According to GGA-PBEsol, cubic Rh3Cr [Pm-3m, cubic] has a density of states within about 0.2 eV of the Fermi level of 0.910 states/eV per atom, a mean Fermi velocity of 4.958 10⁵ m/s, a spin polarisation near the Fermi level of 39.12 % and a largest spin moment on one atom of 1.682 μB.

At the r²SCAN level, orthorhombic CrTa5 [Cmmm, orthorhombic] shows a lattice constant a of 4.613 Å, a lattice constant b of 13.70 Å and a lattice constant c of 3.225 Å.

At the TASK level, Cd substituting for Ag (site 3 of 3) in CoAg [P-3m1] (4.17% Cd) shows a density of states within about 0.4 eV of the Fermi level of 0.662 states/eV per atom, a spin polarisation near the Fermi level of -62.11 %, a net spin moment of the cell of 45.75 μB and a largest spin moment on one atom of 2.042 μB.

At the SCAN level, monoclinic Sn5PbTe6 [C2/m, monoclinic] (remark: doubtful: it includes the strain energy of another functional's geometry) shows a formation energy of -0.24 eV per atom.

According to HISS+SOC, the tetragonal MgBaPF(100) surface [P4/nmm, tetragonal] (8.6 Å thick film) has a theoretical band gap of 2.20 eV.

According to GGA-PBEsol, a neutral Hg-site vacancy (V_Hg) in monoclinic HgCdBeTe3 [Cm, monoclinic] (simulation box of 36 atoms) has a theoretical widest gap near the Fermi level of 0.793 eV and a theoretical gap between filled and empty levels of 0.000 eV.

According to HSE, tetragonal CdMgSSe [P4/mmm, tetragonal] has a lattice constant a of 3.878 Å, a lattice constant c of 5.468 Å, a density of 5.004 g/cm³, a mean distance to the nearest neighbour of 2.734 Å and a shortest distance between two atoms of 2.734 Å.

According to r²SCAN, cubic Cu3Mn4CeO12 [Im-3, cubic] has a density of states within about 0.4 eV of the Fermi level of 0.341 states/eV per atom, a spin polarisation near the Fermi level of -29.69 % and a largest spin moment on one atom of 3.131 μB.

According to HISS, Cu-site Ni (Ni_Cu) in orthorhombic TiCuNaS3 [Pnma, orthorhombic] (1/8 substitution) has a theoretical widest gap near the Fermi level of 1.387 eV, a theoretical gap between filled and empty levels of 1.387 eV, a net spin moment of the cell of 1 μB and a largest spin moment on one atom of 0.938 μB.

According to rMS-RPBEl, cubic AlFeRuTa [F-43m, cubic] has a hole mass (harmonic mean over directions) of 0.434 m_e.

According to r²SCAN, a neutral Sn antisite on the Te site (Sn_Te) (next to 2 Ca, 3 Sn and 1 Sr) in monoclinic Sn2CaSrTe4 [P2/m, monoclinic] (32-atom simulation cell, with respect to the elemental phases) has a formation energy of 2.81 eV.

According to HSE12s, tetragonal AuCo2Te4 [I4_1/amd, tetragonal] has a density of states within about 0.4 eV of the Fermi level of 0.253 states/eV per atom.